Formula & Symmetry & Method & Result & experiment \\
\hline
Al$_{5}$Cu$_{2}$Rh$_{5}$Nb$_{2}$ & P4mm & DFT (PBEsol) & density 8.366 g/cc; nearest-neighbor distance averaged over all atoms 2.575 Å; lattice constant a 2.916 Å; unit-cell edge length c 22.47 Å; Nb–neighbour distance averaged over the 14 closest atoms 2.894 Å & - \\
SnAg$_{3}$In$_{4}$Au$_{2}$ & Amm2 & DFT (PBEsol) & density 10.51 g/cc; nearest-neighbor distance averaged over all atoms 2.937 Å; lattice constant a 4.428 Å; lattice parameter b 4.436 Å; unit-cell edge length c 20.85 Å; Sn–neighbour distance averaged over the 12 closest atoms 2.993 Å & - \\
Ni$_{4}$CdZnO$_{8}$ & F-43m & DFT (PBEsol) & density 6.257 g/cc; nearest-neighbor distance averaged over all atoms 1.954 Å; lattice constant a 8.310 Å; Zn–neighbour distance averaged over the 4 closest atoms 1.999 Å; Cd–neighbour distance averaged over the 4 closest atoms 2.100 Å & - \\
ScNaCs$_{2}$F$_{6}$ & P4/mmm & DFT (PBE) & density 4.013 g/cc; nearest-neighbor distance averaged over all atoms 2.292 Å; lattice constant a 6.526 Å; unit-cell edge length c 4.349 Å; Cs–neighbour distance averaged over the 12 closest atoms 3.211 Å & - \\
Zr$_{2}$SrBaO$_{6}$ & Amm2 & DFT (PBE) & density 5.682 g/cc; nearest-neighbor distance averaged over all atoms 2.223 Å; lattice constant a 4.203 Å; lattice parameter b 8.327 Å; Zr–neighbour distance averaged over the 5 closest atoms 2.095 Å & - \\
MoRe$_{3}$Te$_{8}$ & Pm & PBE+D3(BJ) & density 9.529 g/cc; nearest-neighbor distance averaged over all atoms 2.683 Å; lattice constant a 6.290 Å; lattice parameter b 3.406 Å; unit-cell edge length c 13.63 Å; angle β between the conventional lattice vectors a and c 90.16 deg & - \\
cesium strontium iodide (CsSrI$_{3}$) & P1 & DFT (PBE) & density 3.635 g/cc; nearest-neighbor distance averaged over all atoms 3.408 Å; lattice constant a 6.493 Å; lattice parameter b 6.497 Å; unit-cell edge length c 6.511 Å; I–neighbour distance averaged over the 2 closest atoms 3.253 Å & CsSrI3 (Cmcm): density 4.25 g/cm³ (single crystal, Eu-doped) \\
ordered Sn$_{0.375}$Si$_{0.625}$ & Cm & r2SCAN meta-GGA & density 4.098 g/cc; nearest-neighbor distance averaged over all atoms 2.475 Å; lattice constant a 15.48 Å; lattice parameter b 4.097 Å; unit-cell edge length c 7.137 Å; angle β between the conventional lattice vectors a and c 117.3 deg & - \\
GeTiO$_{3}$ & R-3 & DFT (PBE) & density 3.569 g/cc; nearest-neighbor distance averaged over all atoms 1.920 Å; lattice constant a 5.043 Å; unit-cell edge length c 21.35 Å; Ge–neighbour distance averaged over the 6 closest atoms 2.721 Å & - \\
NbZrTiHfO$_{8}$ & P2 & DFT (PBE) & density 5.519 g/cc; nearest-neighbor distance averaged over all atoms 2.013 Å; lattice constant a 5.610 Å; lattice parameter b 5.616 Å; unit-cell edge length c 5.852 Å; angle β between the conventional lattice vectors a and c 118.5 deg & - \\
InAlAs2 & P3m1 & DFT (PBEsol) & density 4.755 g/cc; nearest-neighbor distance averaged over all atoms 2.511 Å; lattice constant a 4.148 Å; unit-cell edge length c 27.34 Å; As–neighbour distance averaged over the 4 closest atoms 2.550 Å & - \\
ordered Sn$_{0.25}$Si$_{0.25}$Ge$_{0.5}$ & P-4m2 & DFT (PBEsol) & density 4.919 g/cc; nearest-neighbor distance averaged over all atoms 2.482 Å; Si–neighbour distance averaged over the 4 closest atoms 2.440 Å; Sn–neighbour distance averaged over the 4 closest atoms 2.606 Å & - \\
Ag4BrCl3 & Pm-3m & DFT (PBE) & density 5.615 g/cc; nearest-neighbor distance averaged over all atoms 2.837 Å; lattice constant a 5.674 Å; Cl–neighbour distance averaged over the 6 closest atoms 2.837 Å; Br–neighbour distance averaged over the 6 closest atoms 2.837 Å & - \\
L12 PtPd$_{3}$ & - & DFT (PBE) & density 13.94 g/cc; nearest-neighbor distance averaged over all atoms 2.788 Å; lattice constant a 3.943 Å; Pd–neighbour distance averaged over the 12 closest atoms 2.788 Å; Pt–neighbour distance averaged over the 12 closest atoms 2.788 Å & - \\
ordered Sn$_{0.75}$Si$_{0.25}$O$_{2}$ & P2/m & DFT (PBEsol) & density 6.425 g/cc; nearest-neighbor distance averaged over all atoms 1.942 Å; lattice constant a 4.605 Å; lattice parameter b 3.093 Å; unit-cell edge length c 9.295 Å; angle β between the conventional lattice vectors a and c 91.02 deg & - \\
Hf3Ru3BiP2 & P-6 & DFT (PBEsol) & density 12.59 g/cc; nearest-neighbor distance averaged over all atoms 2.560 Å; lattice constant a 6.650 Å; unit-cell edge length c 3.823 Å; P–neighbour distance averaged over the 9 closest atoms 2.568 Å & - \\
Sb$_{4}$Se$_{3}$SI$_{4}$ & Pm & PBE+D3(BJ) & density 5.779 g/cc; nearest-neighbor distance averaged over all atoms 2.792 Å; lattice constant a 8.587 Å; lattice parameter b 4.096 Å; unit-cell edge length c 10.32 Å; angle β between the conventional lattice vectors a and c 90.41 deg & - \\
Mo$_{2}$W$_{2}$TeS$_{3}$Se$_{4}$ & Pm & r2SCAN+D3(BJ) & density 7.556 g/cc; nearest-neighbor distance averaged over all atoms 2.468 Å; lattice constant a 5.662 Å; lattice parameter b 3.278 Å; unit-cell edge length c 13.02 Å; angle β between the conventional lattice vectors a and c 90.16 deg & - \\
CuAl & P4/mmm & DFT (PBEsol) & density 5.734 g/cc; nearest-neighbor distance averaged over all atoms 2.583 Å; Cu–neighbour distance averaged over the 12 closest atoms 2.669 Å; Al–neighbour distance averaged over the 12 closest atoms 2.669 Å & CuAl (η, C2/m): density 5.31 g/cm³ \\
molybdenum(VI) dichloride dioxide (MoO$_{2}$Cl$_{2}$) & Pmc2$_{1}$ & rev-vdW-DF2 & density 2.760 g/cc; nearest-neighbor distance averaged over all atoms 1.964 Å; lattice constant a 7.902 Å; lattice parameter b 3.922 Å; unit-cell edge length c 7.720 Å; Mo–neighbour distance averaged over the 2 closest atoms 1.741 Å & MoO2Cl2 (phase not stated): density 3.31 g/cm³ (290 K) \\
NbTiSrBaO$_{6}$ & Pmmm & r2SCAN meta-GGA & density 5.931 g/cc; nearest-neighbor distance averaged over all atoms 2.168 Å; lattice constant a 4.018 Å; lattice parameter b 5.666 Å; unit-cell edge length c 5.678 Å; Sr–neighbour distance averaged over the 12 closest atoms 2.823 Å & - \\
WTeMo$_{2}$O$_{12}$ & I4mm & DFT (PBE) & density 5.137 g/cc; nearest-neighbor distance averaged over all atoms 1.864 Å; lattice constant a 7.606 Å; unit-cell edge length c 7.769 Å; W–neighbour distance averaged over the 5 closest atoms 1.914 Å; Te–neighbour distance averaged over the 5 closest atoms 1.920 Å & - \\
Ga2Te2Se & Cc & DFT (PBEsol) & density 5.435 g/cc; nearest-neighbor distance averaged over all atoms 2.483 Å; lattice constant a 12.20 Å; lattice parameter b 7.011 Å; unit-cell edge length c 7.887 Å; angle β between the conventional lattice vectors a and c 120.9 deg & - \\
MgCaGe$_{4}$O$_{10}$ & P1 & r2SCAN meta-GGA & density 4.869 g/cc; nearest-neighbor distance averaged over all atoms 1.825 Å; lattice constant a 5.286 Å; lattice parameter b 5.532 Å; unit-cell edge length c 6.899 Å; Ca–neighbour distance averaged over the 8 closest atoms 2.455 Å & - \\